CaInCl₃ (Cmcm, orthorhombic) was studied in DFT-r2SCAN (remark: without LO-TO splitting), where its highest-frequency Γ mode without LO–TO splitting equals 251 cm-1.

Within Stillinger-Weber (force field), HgZnTe₂ (P3m1, trigonal) (remark: without LO-TO splitting) is found to have a highest-frequency Γ mode without LO–TO splitting of 269 cm-1.